Simulation summary

Within HSE06 on r2SCAN geometries, an O atom (neighbours Ga at 1.85 Å (which has 5 O), Ga at 1.88 Å (4 O), Ga at 1.90 Å (4 O); 2.42 Å from the defect) at an O vacancy holding one H (charge -1; as H on metal; the missing O was bonded to 4 Ga; nearest metals Ga at 1.9 Å, Ga at 2.1 Å, Ga at 2.2 Å, Ga at 2.3 Å and Ga at 3.2 Å) in amorphous-phase Ga2O3 (remark: such values missed their lab check; a learned potential made the glass; metals trap two of the electrons, and in HSE06 such forms are almost never as stable as charge +1) is found to have a quadrupole coupling C_Q of ¹⁷O of 7.52 MHz and a field-gradient asymmetry η of 0.13.
monoclinic (P21/c) Hf0.5Zr0.5O2 where Gd and Ga occupy 6.25% and 6.25% of the cation sites and compensating vacancies occupy 3.12% of the O sites (stress-free, one quasi-random Hf14Zr14Gd2Ga2O62 cell) was studied in r2SCAN+rVV10, where its monoclinic angle equals 98.6 degrees and its volume per cation site equals 34.80 Å³.
An O atom (neighbours In at 2.11 Å (which has 6 O), In at 2.13 Å (4 O), In at 2.18 Å (6 O), In at 2.26 Å (5 O); 2.7 Å from the defect) at an O vacancy holding two H (charge 0; as two H on metals; the missing O was bonded to 4 In; nearest metals In at 2.1 Å, In at 2.2 Å, In at 2.3 Å, In at 2.3 Å and In at 3.4 Å) in amorphous 10:1:1 indium-gallium-zinc oxide was studied in r²SCAN (remark: such values missed their lab check; a learned potential made the glass), where its quadrupole coupling C_Q of ¹⁷O equals -1.94 MHz and its field-gradient asymmetry η equals 0.16.
An O atom (bonded to 1 In, 1 Ga and 2 Zn; 3.36 Å from the defect) at an O vacancy (charge +2; the missing O was bonded to 1 In, 1 Ga and 1 Zn; nearest metals Ga at 2.1 Å, Zn at 2.1 Å, In at 2.5 Å, Ga at 3.0 Å and Zn at 3.4 Å) in amorphous-phase InGaZnO4 was studied in r²SCAN (remark: not checked against measurements; a learned potential made the glass; without the cell's charged background, about 0.2 eV higher per unit of positive charge; with the core hole its sign may differ), where its initial-state O 1s binding-energy shift (relative to its element's mean in the defect-free film) equals 0.27 eV and its initial-state O 1s binding-energy shift (relative to the same atom without the defect) equals 0.14 eV.
Within rev-vdW-DF2, the band of the symmetric N-H stretch of weakly hydrogen-bonded NH2 bonded to Si (5 modes per cell) at the reacting site before the step Mo(CO)6 → Mo(CO)5* + CO on β-Si3N4(0001) with 6.0 NH2 and 6.0 NH per nm² (1.5 nm² cell) is found to have a mean length of the stretching bonds of 1.021 Å.
Within scalar-relativistic Hartree-Fock, an isolated pair of neutral Ni and Zn atoms (lowest electronic state found, relative to the separate atoms) (remark: not checked against measurements) is found to have an interaction energy (1.2 Å apart) of 38.87 eV, an interaction energy (1.3 Å apart) of 25.58 eV, an interaction energy (1.4 Å apart) of 17.34 eV, an interaction energy (1.5 Å apart) of 11.99 eV, an interaction energy (1.6 Å apart) of 8.349 eV and an interaction energy (1.8 Å apart) of 4.452 eV.
An N atom (bonded to 6 Ti at 2.09 to 2.13 Å; 3.0 Å from the defect's centre; 2.1 Å into the electrode from the electrode's outer plane against the amorphous HfO2) at O on N's site (4.2 Å into the electrode from the electrode's outer plane against the amorphous HfO2) in a stack of amorphous HfO2 and amorphous SiO2 between TiN(001) electrodes with 1.7 more O per nm² was studied in LAK ΔSCF on r2SCAN geometries (remark: atoms' shifts narrowly missed their lab check; one small model of the interface), where its core-level N 1s binding energy (from the Fermi level, calibrated to one measured line) equals 397.27 eV and its core-level N 1s binding-energy shift (relative to the mean line inside the electrode without the defect) equals 0.15 eV.
Thiophene adsorbed on non-crystalline HfO2 with 6.7 surface OH groups per square nanometer (1.19 nm² cell) was studied in transition-state theory on optB88-vdW//r2SCAN+rVV10 (remark: not checked against measurements; one patch of a glass that a learned potential made), where its Arrhenius activation energy of molecular desorption (250 °C) equals 0.72 eV, its log10 of the rate constant of molecular desorption in s⁻¹ (150 °C) equals 7.3, its log10 of the rate constant of molecular desorption in s⁻¹ (250 °C) equals 9.0, its log10 of the rate constant of molecular desorption in s⁻¹ (350 °C) equals 10.1 and its log10 of the rate constant of molecular desorption in s⁻¹ (450 °C) equals 10.8.